DFT results

r²SCAN+rVV10 gives ZrO2:(Y,W) in the polar Pca2₁ phase, on 12.5% and 6.25% of cation sites respectively (zero stress, single Zr26Y4W2O64 SQS, homogeneous polarization switching via the tetragonal phase) (remark: not checked against measurements; the tetragonal structure is distorted) an energy of the reversed state relative to the start, with the dopants left in place of -0.4 meV per formula unit and a spontaneous polarization (half the charge switched along c) of 48.9 μC/cm².
r²SCAN gives Ce-alloyed polar Pca2₁ HfO2 with Ce on 12.5% of cation sites ((111) epitaxial film, biaxial strain of +2%, alloy modelled by one Hf28Ce4O64 SQS, spatially uniform switching where the spacer layers turn polar and the polar layers turn into spacers) (remark: not checked against measurements) an energy of the reversed state relative to the start, with the dopants left in place of 6.4 meV per formula unit and a spontaneous polarization (half the charge switched along c) of 41.4 μC/cm².
GGA-PBEsol gives o-HfO2 (Pca2_1) anion-codoped with N (1.56% of the anion sites) and H (1.56% of the anion sites) (polar–spacer layer exchange pathway, uniform ferroelectric switching in a Hf32O62NH supercell at zero stress) (remark: not checked against measurements) an energy of the reversed state relative to the start, with the dopants left in place of 17.4 meV per formula unit and a spontaneous polarization (half the charge switched along c) of 54.1 μC/cm².
DFT-LDA predicts that HfO2:(La,V) in the polar Pca2₁ phase, on 6.25% and 6.25% of cation sites respectively (all stresses relaxed to zero, one SQS model Hf28La2V2O64, homogeneous (not domain-wall) switching with polar and spacer layers swapped) (remark: not checked against measurements) has an energy of the reversed state relative to the start, with the dopants left in place of 2.7 meV per formula unit and a spontaneous polarization (half the charge switched along c) of 51.8 μC/cm².
r²SCAN gives polar orthorhombic ZrO2 (No. 29) with 3.12% of the anions replaced by N and 1.56% of the O sites vacant to balance charge ((111)-oriented film under +2% in-plane biaxial strain, Zr32O61N2 cell, homogeneous switching through the tetragonal structure) (remark: not checked against measurements; the tetragonal structure is distorted) an energy of the reversed state relative to the start, with the dopants left in place of 5.7 meV per formula unit and a spontaneous polarization (half the charge switched along c) of 41.1 μC/cm².
DFT-LDA gives polar orthorhombic (Pca21) Hf0.5Zr0.5O2 with Y on 3.12% of the cation sites and H on 1.56% of the anion sites (stress-free, one quasi-random Zr16Hf15YO63H cell, uniform polarization reversal with the polar and spacer layers swapping roles) (remark: not checked against measurements) an energy of the reversed state relative to the start, with the dopants left in place of 11.2 meV per formula unit and a spontaneous polarization (half the charge switched along c) of 55.1 μC/cm².
r²SCAN+rVV10 gives polar orthorhombic (Pca21) HfO2 with Lu on 6.25% of the cation sites and compensating vacancies on 1.56% of the O sites ((111) film at +2% biaxial strain, one quasi-random Hf30Lu2O63 cell, uniform polarization reversal with the polar and spacer layers swapping roles) (remark: not checked against measurements) an energy of the reversed state relative to the start, with the dopants left in place of 6.8 meV per formula unit, a spontaneous polarization (half the charge switched along c) of 43.5 μC/cm² and a spontaneous polarization (normal to the film) of 24.7 μC/cm².
DFT-LDA predicts that polar orthorhombic (Pca21) HfO2 with Y on 6.25% of the cation sites and Mo on 3.12% of the cation sites (stress-free, one quasi-random Hf29Y2MoO64 cell, uniform polarization reversal with the polar and spacer layers swapping roles) (remark: not checked against measurements) has an energy of the reversed state relative to the start, with the dopants left in place of 1.1 meV per formula unit and a spontaneous polarization (half the charge switched along c) of 56.4 μC/cm².
r²SCAN+rVV10 predicts that polar orthorhombic (Pca21) ZrO2 with Mg on 6.25% of the cation sites and Ta on 12.5% of the cation sites (stress-free, one quasi-random Zr26Ta4Mg2O64 cell, uniform polarization reversal with the polar and spacer layers swapping roles) (remark: not checked against measurements) has an energy of the reversed state relative to the start, with the dopants left in place of 0.3 meV per formula unit and a spontaneous polarization (half the charge switched along c) of 52.3 μC/cm².
r²SCAN+rVV10 gives polar Pca2₁ Hf0.5Zr0.5O2 containing Tm on 6.25% of cation sites together with compensating O-site vacancies on 1.56% of O sites (all stresses relaxed to zero, one SQS model Hf15Zr15Tm2O63, homogeneous (not domain-wall) switching with polar and spacer layers swapped) (remark: not checked against measurements) an energy of the reversed state relative to the start, with the dopants left in place of 15.2 meV per formula unit and a spontaneous polarization (half the charge switched along c) of 49.1 μC/cm².
r²SCAN+rVV10 gives polar orthorhombic (Pca21) Hf0.5Zr0.5O2 with Sc on 6.25% of the cation sites and H on 3.12% of the anion sites (stress-free, one quasi-random Hf15Zr15Sc2O62H2 cell, uniform polarization reversal with the polar and spacer layers swapping roles) (remark: not checked against measurements) an energy of the reversed state relative to the start, with the dopants left in place of 20.1 meV per formula unit and a spontaneous polarization (half the charge switched along c) of 52.2 μC/cm².
DFT-LDA predicts that polar orthorhombic (Pca21) Hf0.5Zr0.5O2 with S on 6.25% of the anion sites (stress-free, one quasi-random Hf16Zr16O60S4 cell, uniform polarization reversal with the polar and spacer layers swapping roles) (remark: not checked against measurements) has an energy of the reversed state relative to the start, with the dopants left in place of 87.9 meV per formula unit and a spontaneous polarization (half the charge switched along c) of 62.9 μC/cm².